{"formula": "monoclinic C10H4Br4N2", "sg": "No. 9", "case": "at a pressure of 4 GPa", "xc": "HSE06+D3(BJ)", "computed VBM–CBM gap [eV]": 3.87}
{"formula": "tetragonal AlRe2V3", "sg": "No. 123", "case": "using the V3Ta2Al cell parameters", "xc": "r²SCAN", "magnetic moment [μB per atom]": 0.33}
{"formula": "orthorhombic Ge2Si7C", "sg": "No. 44", "case": "+4.5% shear, axes [010] and [100]", "xc": "vdW-DF2", "strain energy [meV per atom]": 6.433, "shear stress [GPa]": 2.291}
{"formula": "V3Mn2ReCo3Pt3", "sg": "P-1", "xc": "LDA", "magnetic moment [μB per atom]": 0.25}
{"formula": "tetragonal Al2Co2AuFeTi2", "sg": "No. 115", "case": "biaxially strained by +0.75% in the (001) plane", "xc": "SevenNet-l3i5 (machine-learned potential)", "remark": "doubtful: it relaxed to a cell whose proportions differ from the given one's by over 8%", "mean atomic volume [Å3/atom]": 13.4}
{"formula": "tetragonal ScCd2LiTe4", "sg": "No. 121", "xc": "PET-OMAD-S (machine-learned potential)", "remark": "without LO-TO splitting", "maximum zone-center phonon frequency (no LO-TO splitting) [cm^-1]": 304}
{"formula": "orthorhombic AgZrBa4O8", "sg": "No. 65", "xc": "SOGGA", "remark": "doubtful: it includes the strain energy of another functional's geometry", "E_form [eV per atom]": -2.38}
{"formula": "trigonal AlSiO3", "sg": "No. 162", "case": "under uniaxial strain of -1% in the [1-100] direction", "xc": "HSE06", "computed VBM–CBM gap [eV]": 6.82}